At the r²SCAN on r²SCAN+rVV10 geometries level, a Cl atom (bonded to Si; Cl-Si 2.14 Å; one of 2 alike) of intact adsorbed SiHCl3 on non-crystalline InGaZnO4 carrying 6.9 OH per nm² of surface (surface coverage 0.86 nm⁻²) (remark: one small patch, and a learned potential made the glass; the surface is metastable, as it has a lower form; at best metastable, as a reacted form is lower; a bond of the surface opens) shows a Bader charge on Cl in the ground state of -0.75 e, an atoms-in-molecules (AIM) charge on Cl with the core vacancy present and its charge counted of -0.03 e, a Bader electrons gained by the adsorbate upon core-hole creation (overestimates the charge transfer) of 0.18 and a full span of initial-state Cl 2p3/2 XPS shifts within the set of like atoms (highest − lowest) of 0.11 eV.
According to transition-state theory on rev-vdW-DF2//r²SCAN+rVV10, the ligand transfer O* + NbCl5 → O-NbCl4* + Cl*, which hands Cl to a top Si atom (originally bonded to 4 O) on amorphous SiO2 with 1.4 free OH per nm² (1.45 nm² cell) (remark: not checked against measurements; a higher saddle may lie on the way; a lower path may exist; one patch of a glass that a learned potential made; the site is in a strained three-membered ring; the surface is metastable, as it has a lower form) has a log10 r (r in s⁻¹ per free site) from the gas phase at 1 Torr, 150 °C of -1.8, a log10 r (r in s⁻¹ per free site) from the gas phase at 1 Torr, 250 °C of -1.4, a log10 r (r in s⁻¹ per free site) from the gas phase at 1 Torr, 350 °C of -1.2, a log10 of the surface reaction rate constant in s⁻¹ at 150 °C, from the adsorbed state of 2.0, a log10 of the surface reaction rate constant in s⁻¹ at 250 °C, from the adsorbed state of 4.0 and a log10 of the surface reaction rate constant in s⁻¹ at 350 °C, from the adsorbed state of 5.4.
At the transition-state theory on optB88-vdW//r²SCAN+rVV10 level, the reaction [C6H6N]* + Ru(cymene)(chd) → [C6H6N]Ru(cymene)* + chd (Ru(cymene)(chd) = (1,3-cyclohexadiene)(p-cymene)ruthenium) at a full inhibitor layer of aniline (bound by aniline → C6H6N* + ½ H2; 1.9 per nm²) on clean Ru(0001) (1.57 nm² slab cell, gas phase at 10 Pa) (remark: not checked against measurements; from a constrained structure, not a true saddle; with estimated vibrations) shows a log10 k_fwd (k_fwd in s⁻¹, adsorbed reactant) at 250 °C of -7.4.
According to DD-PBE0 on HSE06 geometries, Ti_Si in silicon (Si) (charge -1, spin 1/2, about D2d symmetry, nucleus: Si with 4 Si at 2.33 to 2.36 Å, 3.89 Å from the atom with the most spin, mean of 8 alike) (remark: sensitive to the k-mesh; the isotropic part lacks core polarization) has a Fermi-contact hyperfine coupling a for silicon-29 of -35.3 MHz and a ²⁹Si dipolar hyperfine coupling T (A∥ = a_iso + 2T) of -0.35 MHz.